Computed values

Crystal; System; Functional; Remark; Impurity segregation energy at its preferred segregation site, relative to its preferred site in bulk tungsten (negative if bound) [eV]
Ru at the symmetric Σ5 (210)[001] tilt GB in W (bcc); solute concentration per unit boundary area: 1.11 nm⁻²; RPBE; the same calculation in r2SCAN missed its lab check; -1.38